SnGe in Amm2, under uniaxial strain of -1.5% in the [100] direction, other dimensions fixed
functional: DFT-r2SCAN
calculated band gap: 0.00 eV